Simulation summary

[MACE-MPA-0 (machine-learned potential)] Al2AsGaIn3N5 in Cm, monoclinic, -1% uniaxial strain parallel to [010]: E_strain = 0.574 meV atom⁻¹, uniaxial stress (tension positive) = -1.237 GPa
[PET-MAD-S 1.6 (machine-learned potential)] rock-salt CdTe, under biaxial strain of -0.75% in the (111) plane: E_strain = 0.875 meV atom⁻¹, average in-plane stress (σxx + σyy)/2 (tensile > 0) = -0.672 GPa
[PET-OMat-S (machine-learned potential)] YCr2Si2 in I4/mmm, +2% biaxial strain in the (001) plane, other dimensions held: E_strain = 8.073 meV atom⁻¹, average in-plane stress (σxx + σyy)/2 (tensile > 0) = 3.828 GPa
[PBEsol+U] CaNiF6 in R-3, +3.6% biaxial strain in the (11-20) plane, other dimensions held: E_strain = 8.536 meV atom⁻¹, average in-plane stress (σxx + σyy)/2 (tensile > 0) = 2.748 GPa
[PET-OMat-S (machine-learned potential)] Cd3HgS2Se2 in R3m, +1.6% biaxial strain in the (11-20) plane, other dimensions held: E_strain = 4.677 meV atom⁻¹, average in-plane stress (σxx + σyy)/2 (tensile > 0) = 1.607 GPa
[PET-OMAD-S (machine-learned potential)] YCo in Cmcm, -3% uniaxial strain along [100], other dimensions held: E_strain = 5.224 meV atom⁻¹, uniaxial stress (tension positive) = -2.716 GPa
[MACE-MPA-0 (machine-learned potential)] Cs3MoO3H3 in R3, +2% uniaxial strain along [1-100], other dimensions held: E_strain = 1.040 meV atom⁻¹, uniaxial stress (tension positive) = 0.771 GPa
[DFT-PBEsol] intermetallic Fe6PtPd in Fm-3m, cubic, +0.5% uniaxial strain parallel to [001]: E_strain = 0.043 meV atom⁻¹, uniaxial stress (tension positive) = 0.294 GPa
[PET-MAD-S 1.6 (machine-learned potential)] intermetallic Nb3FeCu in Fmmm, orthorhombic, under biaxial strain of -1.5% in the (001) plane: E_strain = 4.826 meV atom⁻¹, average in-plane stress (σxx + σyy)/2 (tensile > 0) = -3.182 GPa
[rev-vdW-DF2] S5TeTiW2 in Cm, monoclinic, under biaxial strain of -0.5% in the (001) plane: E_strain = 0.348 meV atom⁻¹, average in-plane stress (σxx + σyy)/2 (tensile > 0) = -0.575 GPa
[PET-OMat-S (machine-learned potential)] Ir3Ge7-type Mo3Sb7, -2% uniaxial strain parallel to [001]: E_strain = 3.790 meV atom⁻¹, uniaxial stress (tension positive) = -2.655 GPa
[rev-vdW-DF2] HfTe5 in Cmcm, +3% uniaxial strain along [001]: E_strain = 5.201 meV atom⁻¹, uniaxial stress (tension positive) = 1.737 GPa
[PET-OMat-S (machine-learned potential)] Fe3Co2Ni7 in C2, -1% biaxial strain in the (001) plane: E_strain = 2.865 meV atom⁻¹, average in-plane stress (σxx + σyy)/2 (tensile > 0) = -4.275 GPa
[MACE-MPA-0+D3(BJ) (machine-learned potential)] orthorhombic BaSi2, under biaxial strain of +3.6% in the (100) plane: E_strain = 15.47 meV atom⁻¹, average in-plane stress (σxx + σyy)/2 (tensile > 0) = 2.302 GPa
[MACE-MPA-0 (machine-learned potential)] cesium praseodymium cadmium selenide CsPrCdSe3 in Cmcm, orthorhombic, under biaxial strain of -1% in the (001) plane: E_strain = 1.004 meV atom⁻¹, average in-plane stress (σxx + σyy)/2 (tensile > 0) = -0.471 GPa
[DFT-PBEsol] La6AgAuO12 in C2/m, -3% biaxial strain in the (001) plane (remark: doubtful: two programs disagree under PBEsol): E_strain = 23.47 meV atom⁻¹
[DFT-r2SCAN] Mg5PdIn2 in I4/mmm, +0.5% biaxial strain in the (001) plane: E_strain = 0.230 meV atom⁻¹, average in-plane stress (σxx + σyy)/2 (tensile > 0) = 0.459 GPa
[SevenNet-0+D3(BJ) (machine-learned potential)] bismuth telluride Bi8Te3 in R-3m, rhombohedral, -3% uniaxial strain parallel to [0001]: E_strain = 1.726 meV atom⁻¹, uniaxial stress (tension positive) = -0.572 GPa
[MEAM (force field)] L12 FePt3 in Pm-3m, +1.6% uniaxial strain along [111], other dimensions held (remark: not the ground state): E_strain = 4.124 meV atom⁻¹, uniaxial stress (tension positive) = 5.668 GPa
[DFT-r2SCAN] mercury strontium arsenide Hg4SrAs2 in R-3m, rhombohedral, -1.6% uniaxial strain parallel to [11-20] (remark: doubtful): E_strain = 0.473 meV atom⁻¹
[MACE-MPA-0 (machine-learned potential)] intermetallic HfAuZn4 in P6/mmm, hexagonal, uniaxial [0001] strain of -2.4%, laterally clamped: E_strain = 4.540 meV atom⁻¹, uniaxial stress (tension positive) = -3.906 GPa
[DFT-HSE06] TaNbAs2 in Imm2, +2.4% biaxial strain in the (001) plane, other dimensions held: E_strain = 27.01 meV atom⁻¹, average in-plane stress (σxx + σyy)/2 (tensile > 0) = 10.22 GPa
[DFT-PBEsol] Rb2Sb2Si in Ibam, orthorhombic, under biaxial strain of -0.5% in the (010) plane: E_strain = 0.271 meV atom⁻¹, average in-plane stress (σxx + σyy)/2 (tensile > 0) = -0.230 GPa
[DFT-r2SCAN] SnGeSi8 in Imm2, +2% uniaxial strain along [001], other dimensions held: E_strain = 3.949 meV atom⁻¹, uniaxial stress (tension positive) = 2.948 GPa
[PET-OMAD-S (machine-learned potential)] rock-salt NSc in Fm-3m, cubic, under biaxial strain of -0.75% in the (110) plane: E_strain = 1.860 meV atom⁻¹, average in-plane stress (σxx + σyy)/2 (tensile > 0) = -3.541 GPa
[MEAM (force field)] intermetallic Co2Pt in Cmcm, orthorhombic, -1.2% uniaxial strain parallel to [100]: E_strain = 1.126 meV atom⁻¹, uniaxial stress (tension positive) = -2.404 GPa
[DFT-PBEsol] Al4AsBi6In3 in R3m, rhombohedral, uniaxial [0001] strain of +1.6%, laterally clamped: E_strain = 1.985 meV atom⁻¹, uniaxial stress (tension positive) = 1.212 GPa
[SevenNet-l3i5 (machine-learned potential)] ordered EuS0.5Te0.5 in P4/mmm, tetragonal, uniaxial [100] strain of +3%, laterally clamped: E_strain = 5.396 meV atom⁻¹, uniaxial stress (tension positive) = 1.820 GPa
[MACE-MPA-0 (machine-learned potential)] intermetallic Ti3Fe2Pd in P4/mmm, tetragonal, under biaxial strain of +2% in the (001) plane: E_strain = 3.523 meV atom⁻¹, average in-plane stress (σxx + σyy)/2 (tensile > 0) = 2.023 GPa
[PET-OMat-S (machine-learned potential)] HfSc2PdCu2Zn3 in Amm2, -1.5% biaxial strain in the (001) plane: E_strain = 3.429 meV atom⁻¹, average in-plane stress (σxx + σyy)/2 (tensile > 0) = -2.231 GPa
[HSE06+D3] ordered Hf0.75Zr0.25S2 in R-3m, rhombohedral, uniaxial [1-100] strain of +3.6%, laterally clamped (remark: doubtful: two programs disagree under rev-vdW-DF2): E_strain = 12.25 meV atom⁻¹
[rVV10] C7H8O2Te in P-1, +1.5% uniaxial strain along [010], other dimensions held: E_strain = 0.205 meV atom⁻¹, uniaxial stress (tension positive) = 0.396 GPa